At the HSE06 level, MgScGaO4 (P2/m) shows a calculated Eg (direct) of 4.95 eV, a calculated band gap with SOC of 4.95 eV, a crystal density of 4.30 g/cm³ and an energy relative to competing phases of 19 meV/atom. According to r²SCAN+rVV10, Li4Al2SbTe2I3 (No. 115) has a bulk elastic modulus of 26 GPa.